InAl₃P₂Sb₂ (P3m1), (112̄0) surface plane, 4.2 Å thick | r2SCAN+D3(BJ)+SOC (remark: doubtful: it includes the strain energy of another functional's geometry) | specific surface energy 0.6 J/m²
CeHg3 (P63/mmc), (0001) surface, 7.4 Å film | MACE-MPA-0 (machine-learned potential) | specific surface energy 0.6 J/m²
W₂B₃ (Imm2), (100) surface plane, 4.5 Å thick | PET-OMAD-S (machine-learned potential) | specific surface energy 3.6 J/m²
InTeS (Cmcm), (001) surface plane, 14.2 Å thick | HSE06 hybrid DFT (remark: doubtful: it includes the strain energy of another functional's geometry) | specific surface energy 0.2 J/m²
Nb₅AlSn₂ (I4/mcm), (101) surface plane, 6.9 Å thick | DFT (PBEsol) | specific surface energy 2.1 J/m²
BaCo₂B₂ (I4/mmm), (101) surface plane, 13.7 Å thick | MACE-MPA-0 (machine-learned potential) | specific surface energy 1.2 J/m²
RuNi₄Ga₅ (P4/mmm), (110) surface plane, 4.2 Å thick | r2SCAN meta-GGA | specific surface energy 1.4 J/m²
BaGa₂Ge₂ (P3̄m1), (101̄1) surface plane, 10.0 Å thick | r2SCAN meta-GGA | specific surface energy 0.4 J/m²
Rh₅Zn₄Si (P4/mmm), (101) surface plane, 8.7 Å thick | r2SCAN meta-GGA | specific surface energy 2.2 J/m²
MgCu₅ (R32), (101̄0) surface plane, 3.9 Å thick | MACE-MPA-0 (machine-learned potential) | specific surface energy 1.3 J/m²
TiCuGeSi (P4/nmm), (100) surface plane, 3.6 Å thick | HSE06 hybrid DFT (remark: doubtful: it includes the strain energy of another functional's geometry) | specific surface energy 1.5 J/m²
Hf₂PdP₂ (P6₃/mmc), (112̄0) surface plane, 7.8 Å thick | DFT (PBEsol) | specific surface energy 1.7 J/m²
Ca4La (R-3m), (11-20) surface, 5.7 Å film | r2SCAN meta-GGA | specific surface energy 0.6 J/m²
CuZn₂P₂O₈ (P1̄), (001) surface plane, 18.4 Å thick | SevenNet-0 (machine-learned potential) | specific surface energy 0.2 J/m²
ScZrZn₂ (Fm3̄m), (110) surface plane, 11.6 Å thick | HSE12s+SOC (remark: doubtful: it includes the strain energy of another functional's geometry) | specific surface energy 1.6 J/m²
Ca₃Mg₄ (I4/mmm), (101) surface plane, 3.7 Å thick | SevenNet-l3i5 (machine-learned potential) | specific surface energy 0.5 J/m²
SrPb₂Te₃ (P3̄m1), (112̄0) surface plane, 11.5 Å thick | r2SCAN meta-GGA | specific surface energy 0.5 J/m²
YSeO3F (P21/m), (010) surface, 10.5 Å film | rev-vdW-DF2 (remark: doubtful: it includes the strain energy of another functional's geometry) | specific surface energy 0.5 J/m²
Nb₄AuAlC₂ (P6̄m2), (112̄0) surface plane, 6.2 Å thick | PET-OMat-S (machine-learned potential) (remark: doubtful: the cells may differ in a second way, such as a distortion that only some of them made, so their differences needn't come from the stated change) | specific surface energy 2.2 J/m²
IrBiSb (P21/c), (100) surface, 6.1 Å film | HISS+SOC (remark: doubtful: it includes the strain energy of another functional's geometry) | specific surface energy 0.9 J/m²
CoNi₃Cu₂ (P3m1), (112̄0) surface plane, 3.7 Å thick | EAM (force field) | specific surface energy 2.0 J/m²
Si₂CGe (Fmm2), (100) surface plane, 7.0 Å thick | TM (remark: doubtful: it includes the strain energy of another functional's geometry) | specific surface energy 1.2 J/m²
SrNi₂Si₂ (I4/mmm), (101) surface plane, 11.2 Å thick | HSE06 hybrid DFT (remark: doubtful: it includes the strain energy of another functional's geometry) | specific surface energy 1.1 J/m²
Cu₈Se (I4/mmm), (100) surface plane, 7.8 Å thick | PET-MAD-S 1.6 (machine-learned potential) | specific surface energy 1.1 J/m²